Computed values

In₂YNaI₆ (space group R3)
functional: PBEsol
electron effective mass m*: 1.39 mₑ

Sb₈Te₅S₇ (space group Pm)
functional: r2SCAN+D3(BJ)
mean atomic volume: 29.1 Å³ per atom

AgYSr₂Se₄ (space group P2/m)
functional: r2SCAN
cell parameter a: 7.333 Å
b: 4.276 Å
c-axis lattice parameter: 7.411 Å
mass density: 5.224 g/cc
average nearest-neighbor distance ⟨dNN⟩: 2.947 Å
β angle of the conventional unit cell: 109.8 deg

NiZr₂S₄ (space group Cm)
functional: PBEsol
formation energy: -1.46 eV atom⁻¹

SnAgBa (space group C2)
functional: r2SCAN
mean atomic volume: 30.2 Å³ per atom

CsCoS2 (space group Immm)
functional: r2SCAN-L
remark: doubtful: it includes the strain energy of another functional's geometry
formation energy: -0.81 eV atom⁻¹

GaSnCsF₆ (space group P1), -3.6% [001] uniaxial strain, lateral dimensions fixed
functional: PBEsol
remark: without LO-TO splitting
top zone-centre optical mode: 533 cm-1

Zn₃PdBa (space group I4mm)
functional: HSE06
calculated electronic band gap: 0.00 eV

Re₂NiO₈ (space group P3̄m1), +3% biaxial strain parallel to (0001)
functional: mBJ
maximum site-projected spin moment: 1.830 μ_B

ZnBa (space group Pm3̄m)
functional: MS1
mean atomic volume: 34.4 Å³ per atom

Ti2Mo2C3 (space group C2/m)
functional: PBEsol+DMFT
largest screened d-shell local moment in the paramagnetic phase: 0.068 μ_B
max. instantaneous d moment: 1.734 μ_B
ratio of the quasiparticle effective mass to the band mass: 1.095

Pd₂HfMg (space group Fm3̄m), +3% biaxial strain parallel to (111)
functional: LDA
minimum optical phonon frequency ω_min at the Γ point (imaginary modes negative): 91.41 cm-1

AuRbKBr₃Cl (space group Pm)
functional: r2SCAN+rVV10
mean atomic volume: 33.1 Å³ per atom

CGe₂Si₂ (space group Imm2)
functional: GFN1-xTB (tight binding)
θD from elastic constants: 463.0 K

CuSrLiF₆ (space group P312)
functional: r2SCAN
mean atomic volume: 13.1 Å³ per atom

CuCoWTi (space group Pmmm)
functional: PBEsol
calculated electronic band gap: 0.00 eV